formula; symmetry; method; result
CoAl5; P2/m; DFT-r2SCAN; mean atomic volume 14.3 Å3/atom
cubic K4HBr3; #221; DFT-PBEsol; "shear modulus (VRH average) 8.40 GPa; VRH Young's modulus 21.30 GPa; highest Gamma-point phonon wavenumber of the calculated cell 296.1 1/cm; ν (Hill average) 0.267; longitudinal sound velocity vl (polycrystalline) 3.277 km/s; polycrystalline shear wave velocity 1.848 km/s"